Simulation summary

[r2SCAN on r2SCAN+rVV10 geometries] La2Si2O7 glass, one Ar atom, at one cell's bottleneck, in a ring of 2 La, 2 Si and 4 O atoms, centred 1.89 Å from the nearest atom of the undisturbed glass, closest contact Ar to O 2.49 Å (remark: not checked against measurements; a learned potential made the glass; bonds of the glass change): overall permeation barrier along the optimal minimum-energy path (MEP) through the glass, referenced to the isolated gas species = 3.12 eV, migration energy Em (deepest site to the peak of the lowest-barrier path across the glass) = 2.42 eV
[r2SCAN+rVV10 with HSE06 band edges] cristobalite-like germanium(IV) selenide (I-42d), titanium interstitial, growth conditions chosen to minimise the dopant's formation energy, Ti chemical potential -3.09 eV referenced to the element (remark: a lower state may be missing; the defect may not keep this charge in a larger cell; an unsure finite-size correction; not checked against measurements): formation energy in the +4 charge state with the Fermi level at the valence band maximum = 0.77 eV
[LAK with a full core hole on r2SCAN geometries] amorphous In-Ga-Zn-O (In:Ga:Zn = 2:1:1), O atom (neighbours Ga at 1.83 Å (which has 4 O), In at 2.13 Å (5 O), In at 2.16 Å (5 O)), melt-quench model no. 7, without defects, 1 eV smearing, energy calibration from the experimental ZnO peak position (remark: such values missed their lab check; a learned potential made the glass): rising-edge energy at 0.25 Mb in the O K-edge absorption spectrum = 531.89 eV, normalized first moment of the O K-edge XAS spectrum over 528–548 eV = 538.45 eV, O K-edge XANES peak energy (peak 1 of 4) = 533.6 eV, energy position of oxygen K-edge XANES peak 2 of 4 = 535.9 eV, O K-edge XAS peak energy E_peak (3rd of 4) = 537.8 eV, energy of the 4th of 4 peaks in the oxygen K-edge X-ray absorption spectrum = 545.5 eV
[r2SCAN on r2SCAN+rVV10 geometries] a free-standing (001) film of 6 cation layers cut from antipolar orthorhombic (Pbca) HfO2, indexed on a 10.0 × 5.2 × 5.0 Å cell, with 5 H2O taken up on each face per 52 Å² cell (remark: the same calculation in r2SCAN+rVV10 missed its lab check; the bare film is only metastable): adsorption energy per H2O relative to the bare film (negative if favorable) = -1.408 eV
[HSE06 on r2SCAN geometries] Si (elemental silicon) (Fd-3m), interstitial V at the perfect screw dislocation, Burgers vector 1/2⟨110⟩, line along ⟨110⟩, core structure: glide set, reconstructed with a double period, one defect per 15.4 Å of line (remark: the same calculation in r2SCAN missed its lab check; the clean core has a lower form, which was corrected for): defect–dislocation interaction energy, attraction counted as positive, Fermi energy 0.22 eV above the valence band edge = 0.27 eV, defect–dislocation interaction energy, attraction counted as positive, Fermi energy 0.95 eV above the valence band edge = 0.76 eV
[HISS] cubic ceric oxide, oxygen vacancy defect, N↑ − N↓ equivalent to 0 μB at q = +2 and 1 μB at q = +1 (remark: such barriers missed their lab check, and real ones can be far lower): electron capture barrier from Marcus theory (initial charge state +2) = 0.02 eV, classical hole trapping barrier from configuration-coordinate potential energy curves, defect charge +1 before capture = 1.07 eV, activation barrier for capture of a hole at charge +1, Marcus model = 1.03 eV
[r2SCAN] CdTe (cadmium(II) telluride), tellurium vacancy defect, charge 0, atom: Cd with 1 Cd at 2.82 Å and 3 Te at 2.99 to 3.14 Å, 2.0 Å from the defect (remark: the vacancy's electrons may be shared out unevenly): ground-state q_Bader(Cd) = 0.36 e, Cd Bader charge variation ΔQ with respect to the perfect lattice = -0.24 e
[r2SCAN+rVV10] (010) surface of α-MoO3 with 7.0 HCl per nm² adsorbed on the clean surface, 1.29 nm² surface cell (remark: a rebuilt layer, which a real surface needn't reach; the slab may be too thin): q_Mo from Bader analysis before modification, averaged over surface Mo that will bond to 1 added Cl = 2.80 e, mean net atomic charge (Bader) after modification, surface Mo with 1 added Cl neighbours = 2.73 e, avg. Mo-O back bond length, surface before modification, intact bonds, surface Mo with 1 added Cl = 1.953 angstrom, mean Mo–O back-bond length after modification, intact back bonds of surface Mo bonded to 1 added Cl = 1.912 angstrom